Calculated properties

* orthorhombic Pd₂B [Pnnm, No. 58]: DFT (r2SCAN) ρ_calc 9.76 g/cc, energy relative to the most stable decomposition products -32 meV/atom, cohesive energy (E_coh) 5.07 eV per atom, total DOS at the Fermi energy 0.26 per eV per atom; vs lab value: density = 9.93 g/cm³ (anti-CaCl2 type, calculated from lattice constants, X-ray)
* cubic Mn₈Ni₆Ge₃ [Pm3̄m, No. 221]: DFT (r2SCAN) ρ_calc 7.03 g/cc, energy relative to the most stable decomposition products 406 meV/atom, cohesive energy (E_coh) 3.72 eV per atom, total DOS at the Fermi energy 0.38 per eV per atom
* Tm2Ni8Be9 [R-3m]: DFT (PBE) ρ_calc 7.15 g/cc, energy relative to the most stable decomposition products 94 meV/atom, total DOS at the Fermi energy 0.69 per eV per atom
* orthorhombic Li₅SiN₃ [Imm2, No. 44]: DFT (r2SCAN) ρ_calc 2.30 g/cc, energy relative to the most stable decomposition products 35 meV/atom, cohesive energy (E_coh) 3.85 eV per atom; vs lab value: Li5SiN3 (cubic, Ia-3): density = 2.21 g/cm³ (X-ray)
* orthorhombic FeNiAs₂ [Pmma, No. 51]: DFT (r2SCAN) ρ_calc 7.59 g/cc, energy relative to the most stable decomposition products 34 meV/atom, cohesive energy (E_coh) 3.94 eV per atom, total DOS at the Fermi energy 0.54 per eV per atom
* monoclinic TiCl₃ [Cc, No. 9]: r2SCAN+U+rVV10 ρ_calc 2.75 g/cc, energy relative to the most stable decomposition products 52 meV/atom; vs lab value: TiCl3 (hexagonal): density = 2.64 g/cm³ (298 K)
* orthorhombic SnO [Pbca, No. 61]: DFT (PBE) ρ_calc 5.01 g/cc, energy relative to the most stable decomposition products 2 meV/atom, cohesive energy (E_coh) 4.41 eV per atom; vs lab value: SnO (P4/nmm): cohesive energy = 833 kJ/mol (heats of formation); SnO (tetragonal, P4/nmm): density = 6.446 g/cm³
* Na2Mn2O5 [P-1]: r2SCAN+U ρ_calc 4.10 g/cc
* cubic InOF [F4̄3m, No. 216]: DFT (r2SCAN) ρ_calc 7.06 g/cc, energy relative to the most stable decomposition products 121 meV/atom, cohesive energy (E_coh) 4.22 eV per atom; vs lab value: InOF (Fddd): density = 6.6 g/cm³
* trigonal U₂TaC₃ [P3̄m1, No. 164]: DFT (r2SCAN) ρ_calc 14.17 g/cc, energy relative to the most stable decomposition products 38 meV/atom, cohesive energy (E_coh) 7.40 eV per atom, total DOS at the Fermi energy 0.66 per eV per atom
* monoclinic Ni₇O₈ [P2/m, No. 10]: r2SCAN+U ρ_calc 6.25 g/cc, energy relative to the most stable decomposition products 77 meV/atom, total DOS at the Fermi energy 0.23 per eV per atom
* hexagonal TlAg₃O₃ [P6₃/m, No. 176]: DFT (r2SCAN) ρ_calc 8.87 g/cc, energy relative to the most stable decomposition products 144 meV/atom, cohesive energy (E_coh) 2.98 eV per atom, total DOS at the Fermi energy 0.11 per eV per atom
* defect stannite ZnIn2Se4 [I-42m]: DFT (r2SCAN) ρ_calc 5.26 g/cc, energy relative to the most stable decomposition products -20 meV/atom, cohesive energy (E_coh) 3.10 eV per atom; vs lab value: ZnIn2Se4 (defect chalcopyrite, I-4): density = 5.44 g/cm³
* monoclinic RbMnF₄ [P2₁/c, No. 14]: DFT (r2SCAN) ρ_calc 3.90 g/cc, energy relative to the most stable decomposition products -7 meV/atom, cohesive energy (E_coh) 4.25 eV per atom
* tetragonal HfGe₂O₆ [P4₂/mnm, No. 136]: DFT (r2SCAN) ρ_calc 7.45 g/cc, energy relative to the most stable decomposition products 104 meV/atom, cohesive energy (E_coh) 5.85 eV per atom
* trigonal YScSeS [P3m1, No. 156]: DFT (PBE) ρ_calc 4.80 g/cc, energy relative to the most stable decomposition products 106 meV/atom, cohesive energy (E_coh) 5.25 eV per atom, total DOS at the Fermi energy 0.64 per eV per atom